First-principles data

Task: estimate the optB88-vdW result for a neutral Cu vacancy (next to 3 Sb) in Ca2Cu2AsSb (P-6m2) (24-atom cell, from the pure elements) (remark: doubtful: it includes the strain energy of another functional's geometry).
Answer: energy of formation -0.45 eV

Task: estimate the PBEsol result for a neutral Mg-site vacancy in GaCo6MgC2 (Fm-3m, no. 225) (40-atom cell, from the pure elements).
Answer: energy of formation 2.70 eV

Q: What does SG4 give for neutral Mg on the Pd site in PdMg4Ba (Pmma, no. 51) (24-atom cell, from the pure elements) (remark: doubtful: it includes the strain energy of another functional's geometry)?
A: The energy of formation is 1.90 eV.

Q: What does LDA give for a neutral Co vacancy (site 2 of 3) in Ti2MoCo9 (R3m) (36-atom cell, from the pure elements) (remark: doubtful: it includes the strain energy of another functional's geometry)?
A: The energy of formation is 2.72 eV.

Task: estimate the r2SCAN+D3(BJ) result for a neutral P vacancy in LaPSe (Pnma) (24-atom cell, from the pure elements).
Answer: energy of formation 1.18 eV

Task: estimate the HSE06 result for a neutral Y-on-Al antisite (5-fold site) in Y2PdAuAl4 (Amm2) (32-atom cell, from the pure elements) (remark: doubtful: it includes the strain energy of another functional's geometry).
Answer: energy of formation 1.76 eV

Q: What does r2SCAN give for a neutral As vacancy (next to 3 Ge) in Na2BeGeAs2 (P3m1) (54-atom cell, from the pure elements)?
A: The energy of formation is 2.50 eV.

Q: What does vdW-DF-cx give for a neutral Y-site vacancy in YLa2O3 (P-3m1, no. 164) (24-atom cell, from the pure elements) (remark: doubtful: it includes the strain energy of another functional's geometry)?
A: The energy of formation is 2.51 eV.

Task: estimate the PBEsol result for a neutral O-site vacancy (2-fold site) in Hg2K2SO3Cl4 (P2_1/m, no. 11) (24-atom cell, from the pure elements).
Answer: energy of formation 2.52 eV

Task: estimate the WC result for a neutral O-site vacancy (next to 1 Rh and 2 Ta) in TaRhO4 (P2/c, no. 13) (48-atom cell, from the pure elements) (remark: doubtful: it includes the strain energy of another functional's geometry).
Answer: energy of formation 4.87 eV

Task: estimate the HSE06 result for a neutral N interstitial in Mn6N (C2/m) (28-atom cell, Mn-rich) (remark: doubtful: it includes the strain energy of another functional's geometry).
Answer: energy of formation -13.15 eV

Q: What does PET-OMAD-S (machine-learned potential) give for neutral P on the As site (site 2 of 4) in In6NPAs4 (C2, no. 5) (36-atom cell, from the pure elements)?
A: The energy of formation is 0.00 eV.

Q: What does HSE06 give for neutral As on the Gd site in ZnGdAsO (P4/nmm, no. 129) (32-atom cell, from the pure elements) (remark: doubtful: it includes the strain energy of another functional's geometry)?
A: The energy of formation is 6.47 eV.

Task: estimate the r2SCAN result for a neutral Ba-site vacancy (14-fold site) in In5Ba3 (P6_3/mmc, no. 194) (32-atom cell, Ba-rich).
Answer: energy of formation 2.20 eV

Q: What does PBEsol give for a neutral vanadium-site vacancy in V2Al2O7 (C2/c, no. 15) (44-atom cell, from the pure elements)?
A: The energy of formation is 4.99 eV.

Q: What does HSE06+D3(BJ) give for neutral Hf on the Zr site (site 2 of 4) in Zr4HfSe7Te3 (P3m1, no. 156) (45-atom cell, from the pure elements) (remark: doubtful: it includes the strain energy of another functional's geometry)?
A: The energy of formation is 0.11 eV.

Q: What does PBEsol give for a neutral Sr-site vacancy (9-fold site) in InSr3O (Pmma, no. 51) (30-atom cell, from the pure elements)?
A: The energy of formation is 2.22 eV.

Task: estimate the HSE06 result for neutral La on the Rh site in Rh3La4 (I-43d, no. 220) (28-atom cell, La-rich) (remark: doubtful: it includes the strain energy of another functional's geometry).
Answer: energy of formation 1.51 eV

Q: What does MS0 give for a neutral Zr vacancy in HfZrPtTe6 (P3m1) (36-atom cell, from the pure elements) (remark: doubtful: it includes the strain energy of another functional's geometry)?
A: The energy of formation is 4.45 eV.

Q: What does PET-MAD-S 1.6 (machine-learned potential) give for neutral Sn on the Se site in SnK2SeTe (P-1, no. 2) (30-atom cell, from the pure elements)?
A: The energy of formation is 3.55 eV.

Q: What does PBEsol give for a neutral Y-on-Zr antisite in Y3Zr3TaN8 (R-3m) (30-atom cell, from the pure elements)?
A: The energy of formation is 0.66 eV.

Q: What does PBEsol give for a neutral Ti-site vacancy in Ga2TiMg (P4/mmm, no. 123) (32-atom cell, from the pure elements)?
A: The energy of formation is 1.28 eV.

Task: estimate the r2SCAN+rVV10 result for a neutral Li interstitial in Li2TlMnBr6 (P-1) (30-atom cell, from the pure elements).
Answer: energy of formation -2.89 eV

Q: What does r2SCAN+SOC give for a neutral Mg-site vacancy in AlAgAu4Mg2 (R-3m, no. 166) (32-atom cell, from the pure elements) (remark: doubtful: it includes the strain energy of another functional's geometry)?
A: The energy of formation is 1.46 eV.